Calculated properties

## Si(110), with one H on each top Si atom, etch step (*Si)(*SiH)2Si• + SF4(g) → (*Si)(*SiH)2SiF + SF3(g) (the dangling bond taking F from SF4), 1.25 nm² cell
r2SCAN+rVV10 results
remark: a structure isn't fully relaxed
newly formed Si–F bond distance in the product state: 1.62 Å

## hydroxylated (0001) surface of α-quartz SiO₂ with 9.7 geminal Si-OH groups per nm², etch step (*O)2SiF(OH) + HF(g) + H2O(g) → (*O)2SiF2 + H2O(g) + H2O(g) (HF replacing OH, with H2O as the proton's relay), periodic slab with a lateral area of 1.44 nm²
r2SCAN+rVV10 results
newly formed Si–F bond distance in the product state: 1.58 Å